An As atom occupying a Te lattice site (As_{Te}) in cubic Cs3TeF (space group Pm-3m) (1 out of 7) was studied in HSE06@PBE, where its net magnetic moment of the simulation cell (spin only) equals 1 μB and its largest local magnetic moment (spin contribution) equals 0.249 μB.

Within r²SCAN, a neutral vacant Al site (Vac_{Al}) in cubic ordered Cd0.5Zn0.5Al2O4 (space group F-43m) (28-atom simulation cell) is found to have a net magnetic moment of the simulation cell (spin only) of 3 μB and a largest local magnetic moment (spin contribution) of 0.478 μB.

A Hg atom occupying an In lattice site (Hg_{In}) in trigonal Sc2InN3 (space group P-3m1) (+3% biaxial strain in the (0001) plane (cubic {111}), 1 in 4 substituted) was studied in r²SCAN (remark: doubtful: the moment doesn't fit the electron count, so bands are partly filled on this k-mesh), where its net magnetic moment of the simulation cell (spin only) equals 0.619 μB and its largest local magnetic moment (spin contribution) equals 0.070 μB.

A neutral vacant Mg site (Vac_{Mg}) in monoclinic MgGeO3 (space group C2/m) (30-atom simulation cell) was studied in PBE, where its net magnetic moment of the simulation cell (spin only) equals 2 μB and its largest local magnetic moment (spin contribution) equals 0.420 μB.

Within SCAN, a neutral Br vacancy in CsCaBr3 (space group P63/mmc) (30-atom cell) is found to have a net magnetic moment of the simulation cell (spin only) of 1 μB and a largest local magnetic moment (spin contribution) of 0.068 μB.

Within LDA, a Cd atom occupying a Ga lattice site (Cd_{Ga}) (site 2 of 2) in trigonal InGa2Al3N6 (space group P3m1) (1 out of 6) (remark: doubtful) is found to have a net magnetic moment of the simulation cell (spin only) of 0.250 μB and a largest local magnetic moment (spin contribution) of 0.056 μB.

Within r²SCAN, an Ag atom occupying a Si lattice site (Ag_{Si}) (site 2 of 2) in orthorhombic ordered Ge0.25Si0.75O2 (space group Immm) (1 out of 9) (remark: doubtful) is found to have a net magnetic moment of the simulation cell (spin only) of 0.500 μB and a largest local magnetic moment (spin contribution) of 0.215 μB.

A Si atom occupying a Ga lattice site (Si_{Ga}) (site 1 of 3) in trigonal ordered Ga0.375Al0.625N (space group P3m1) (16.7% Si-doped) was studied in HSE06 (remark: doubtful), where its net magnetic moment of the simulation cell (spin only) equals 0.200 μB and its largest local magnetic moment (spin contribution) equals 0.058 μB.

Within r²SCAN, a Sn atom occupying a Sb lattice site (Sn_{Sb}) in half-Heusler LiZnSb (1 out of 8) (remark: doubtful) is found to have a net magnetic moment of the simulation cell (spin only) of 0.407 μB and a largest local magnetic moment (spin contribution) of 0.064 μB.

Within PBEsol, a Ge atom occupying a B lattice site (Ge_{B}) (site 2 of 4) in monoclinic ordered In0.5Al0.5B2N3 (space group Cm) (1 out of 12) (remark: doubtful) is found to have a net magnetic moment of the simulation cell (spin only) of 0.925 μB.

Within PBEsol+D3(BJ), As substituting for S (site 2 of 2) in SnSSe (space group P3m1) (1 in 8) (remark: doubtful) is found to have a net magnetic moment of the simulation cell (spin only) of 0.064 μB and a largest local magnetic moment (spin contribution) of 0.010 μB.

Within PBE+D3(BJ), a Bi atom occupying a Se lattice site (Bi_{Se}) (site 1 of 2) in triclinic WSeS (space group P-1) (1 out of 8) (remark: doubtful: the moment doesn't fit the electron count, so bands are partly filled on this k-mesh) is found to have a net magnetic moment of the simulation cell (spin only) of 0.792 μB and a largest local magnetic moment (spin contribution) of 0.098 μB.

A neutral vacant Ge site (Vac_{Ge}) in hexagonal ordered Ge1.5Si1.5N4 (space group P-6) (28-atom simulation cell) was studied in optB86b-vdW, where its net magnetic moment of the simulation cell (spin only) equals 3.921 μB and its largest local magnetic moment (spin contribution) equals 0.577 μB.

Within PBEsol, a neutral Zn vacancy in CdZnO2 (space group Pmn21) (32-atom cell) (remark: doubtful: the moment doesn't fit the electron count, so bands are partly filled on this k-mesh) is found to have a net magnetic moment of the simulation cell (spin only) of 1.683 μB and a largest local magnetic moment (spin contribution) of 0.193 μB.

Within r2SCAN+rVV10, a neutral B vacancy in BN (space group Fmm2) (24-atom cell) is found to have a net magnetic moment of the simulation cell (spin only) of 3 μB and a largest local magnetic moment (spin contribution) of 0.618 μB.

Within PBEsol+D3, a Hg atom occupying an In lattice site (Hg_{In}) (7-fold site) in triclinic Cd3In2SnO8 (space group P1) (1 out of 4) is found to have a net magnetic moment of the simulation cell (spin only) of 0.982 μB and a largest local magnetic moment (spin contribution) of 0.168 μB.

A neutral vacant S site (Vac_{S}) (site 2 of 2) in trigonal GeSSe (space group P3m1) (24-atom simulation cell) was studied in PBE+D3(BJ), where its net magnetic moment of the simulation cell (spin only) equals 0.083 μB and its largest local magnetic moment (spin contribution) equals 0.012 μB.

A neutral vacant As site (Vac_{As}) in tetragonal LuAsO4 (space group I4_1/amd) (48-atom simulation cell) was studied in PBE, where its net magnetic moment of the simulation cell (spin only) equals 1 μB and its largest local magnetic moment (spin contribution) equals 0.356 μB.

Within PBEsol, an Al atom occupying a Si lattice site (Al_{Si}) in monoclinic ordered Si0.25Ge0.75O2 (space group C2) (1 out of 4) is found to have a net magnetic moment of the simulation cell (spin only) of 1 μB and a largest local magnetic moment (spin contribution) of 0.163 μB.

Within SCAN, an In atom occupying a Cd lattice site (In_{Cd}) in tetragonal CdTe (space group I-4m2) ((001)-oriented, in-plane biaxial strain of +0.75%, 1 of 16 sites doped) (remark: doubtful: the moment doesn't fit the electron count, so bands are partly filled on this k-mesh) is found to have a net magnetic moment of the simulation cell (spin only) of 0.500 μB and a largest local magnetic moment (spin contribution) of 0.094 μB.

Within PBE, a Sb atom occupying a Ca lattice site (Sb_{Ca}) in orthorhombic CaCl2 (space group Pnnm) (25% Sb-doped) is found to have a net magnetic moment of the simulation cell (spin only) of 1 μB and a largest local magnetic moment (spin contribution) of 0.436 μB.

A neutral Ti vacancy in half-Heusler TiCoSb (space group F-43m) (24-atom cell) was studied in r2SCAN+rVV10, where its net magnetic moment of the simulation cell (spin only) equals 2 μB and its largest local magnetic moment (spin contribution) equals 0.843 μB.

Within PBE+D3, a C atom occupying a N lattice site (C_{N}) (next to 3 Al and 1 In) in rhombohedral ordered Al0.5In0.5N (space group R3m) (25% C-doped) (remark: doubtful) is found to have a net magnetic moment of the simulation cell (spin only) of 0.278 μB and a largest local magnetic moment (spin contribution) of 0.196 μB.

W substituting for Re in ReNCl4 (space group I4) (1 in 4) was studied in LDA, where its net magnetic moment of the simulation cell (spin only) equals 0.997 μB and its largest local magnetic moment (spin contribution) equals 0.315 μB.